Computed values

formula & system & theory & remark & ¹¹⁵In nuclear quadrupole coupling constant (C_Q) [MHz] & quadrupole asymmetry parameter η \\
\hline
amorphous In-Ga-Zn oxide (In:Ga:Zn = 1:4:1) & In atom (bonded to 5 O; to 6 O without the defect; 3.95 Å from the defect) at an O vacancy holding one H (charge +1; as H on metal; the missing O was bonded to 1 In and 2 Ga; nearest metals Zn at 2.0 Å, In at 2.3 Å, Ga at 2.7 Å, Ga at 3.1 Å and Ga at 3.4 Å) & r²SCAN & such values missed their lab check, which had only other elements; a learned potential made the glass; includes a lasting rearrangement of the glass & -335 & 0.52 \\